Formula; Symmetry; Case; Theory; Remark; Substitution energy E_sub [eV]
KICl2; P63/mmc; Na substituting for K, 1 in 8; LDA; doubtful: it includes the strain energy of another functional's geometry; 0.46
Ga7P4Sb3; Cm; As substituting for Sb (site 1 of 3), 1 in 9; HSE06; doubtful: it includes the strain energy of another functional's geometry; -0.77
Ti2InN MAX phase; -; B substitutional on N (B_{N}), substitution level 1/8; HSE06; -; 1.89
Hg2ZnSe3; No. 156; P substitutional on Se (P_{Se}) (next to 4 Hg), substitution level 1/12; SG4; -; 1.12
KGeCl3; No. 11; In substitutional on Ge (In_{Ge}), substitution level 1/6; LDA; doubtful: it includes the strain energy of another functional's geometry; 0.28
Cu3Ge; No. 194; Li substitutional on Cu (Li_{Cu}), substitution level 1/18; HSE06; -; -0.51
Ba2SrCaTe4; No. 10; Bi substitutional on Te (Bi_{Te}) (next to 3 Ba, 2 Ca and 1 Sr), substitution level 1/16; SevenNet-l3i5 (machine-learned potential); -; 2.27
Ca2Cu7Al3; No. 10; In substitutional on Al (In_{Al}) (next to 2 Al and 6 Cu), substitution level 1/6; PET-OMat-S (machine-learned potential); -; 0.45
Zr5Te6; No. 164; Sb substitutional on Zr (Sb_{Zr}) (site 1 of 4), substitution level 1/15; r2SCAN; -; 3.13
Ba2MgGa7; No. 115; Sn substitutional on Mg (Sn_{Mg}), substitution level 1/4; PBEsol; -; -0.21
PtPdAl; Pnma; Hg substituting for Al, 1 in 8; PET-OMat-S (machine-learned potential); -; 2.79
zinc-blende HgSe; F-43m; P substituting for Hg, 1 in 16; r2SCAN+D3(BJ); -; 2.55